DFT results

Within r2SCAN, trigonal Na2SnAs2 in P-3m1 is found to have a density of states N(E) averaged over approximately EF ± 0.2 eV of 0.223 states/eV per atom. Within OFR2, rhombohedral BaAuZn2 in R-3m is found to have a density of states N(E) averaged over approximately EF ± 0.2 eV of 0.684 states/eV per atom and an avg. Fermi velocity vF of 5.067 10⁵ m/s. Within r²SCAN+rVV10, monoclinic ZrW2SSe5 in Cm (remark: doubtful) is found to have a density of states N(E) averaged over approximately EF ± 0.2 eV of 0.242 states/eV per atom. Within PBEsol, L12 TaIr3 (2 GPa) is found to have a density of states N(E) averaged over approximately EF ± 0.2 eV of 0.361 states/eV per atom and an avg. Fermi velocity vF of 6.148 10⁵ m/s. tetragonal Pd4Cu in I4/mmm was studied in HSE06 (remark: doubtful), where its density of states N(E) averaged over approximately EF ± 0.2 eV equals 0.853 states/eV per atom. Within AM05, orthorhombic Zr4LiCu in Cmmm is found to have a density of states N(E) averaged over approximately EF ± 0.2 eV of 0.642 states/eV per atom. Within rev-vdW-DF2, monoclinic NbWSe4 in Cm is found to have a density of states N(E) averaged over approximately EF ± 0.2 eV of 0.431 states/eV per atom. orthorhombic NbRu2 in Immm was studied in r2SCAN, where its density of states N(E) averaged over approximately EF ± 0.2 eV equals 1.281 states/eV per atom, its avg. Fermi velocity vF equals 3.546 10⁵ m/s, its modulus of rigidity (Hill average) equals 80.20 GPa, its Hill-averaged Young's modulus equals 217.8 GPa, its Poisson's ratio νH in the Hill approximation equals 0.358 and its vL (polycrystal) equals 5.775 km s⁻¹.